| Compound | Space group | Case | Method | Result |
|---|---|---|---|---|
| monoclinic Y₂ZrO₅ | #14 | temperature: 300 | Boltzmann equation in the hybrid HSE06 | mode-averaged phonon linewidth normalized by frequency at room temperature with the HSE06 hybrid functional 8.7 % |
| sodalite-type C4A3 | - | - | Boltzmann equation in the hybrid HSE06 | mode-averaged phonon linewidth normalized by frequency at room temperature with the HSE06 hybrid functional 1.3 % |
| monoclinic Mn₂VO₅ | #12 | temperature: 300 | Boltzmann equation in the hybrid HSE06 | mode-averaged phonon linewidth normalized by frequency at room temperature with the HSE06 hybrid functional 4.9 %; HSE06 BTE fraction of phonon thermal conductivity arising from intermode tunneling at room temperature 19.32 % |
| orthorhombic SrO₃ | #41 | - | Boltzmann equation in the hybrid HSE06 | mode-averaged phonon linewidth normalized by frequency at room temperature with the HSE06 hybrid functional 11.5 % |
| rhombohedral TlCuF₆ | #148 | temperature: 300 | Boltzmann equation in the hybrid HSE06 | mode-averaged phonon linewidth normalized by frequency at room temperature with the HSE06 hybrid functional 3.8 %; HSE06 BTE fraction of phonon thermal conductivity arising from intermode tunneling at room temperature 6.41 % |
| orthorhombic HfV₂O₆ | #31 | temperature: 300 | Boltzmann equation in the hybrid HSE06 | mode-averaged phonon linewidth normalized by frequency at room temperature with the HSE06 hybrid functional 3.1 %; fraction of the lattice thermal conductivity due to wave-like tunneling at room temperature with the HSE06 hybrid functional 15.07 % |
| cubic Ba₂NiTeO₆ | #225 | - | Boltzmann equation in the hybrid HSE06 | mode-averaged phonon linewidth normalized by frequency at room temperature with the HSE06 hybrid functional 1.9 % |
| Ca3Al2O6 | R3 | temperature: 300 | Boltzmann equation in the hybrid HSE06 | mode-averaged phonon linewidth normalized by frequency at room temperature with the HSE06 hybrid functional 11.7 % |
| tetragonal Li₃PaO₄ | #139 | - | Boltzmann equation in the hybrid HSE06 | mode-averaged phonon linewidth normalized by frequency at room temperature with the HSE06 hybrid functional 51.6 % |